Calculated properties

Crystal, Space group, System, Method, Remark, Theoretical widest gap near the Fermi level [eV]
Hf2MoO6, C2/m, "vanadium atom occupying a Hf lattice site, 25% V doping", PBEsol+U, doubtful, 0.382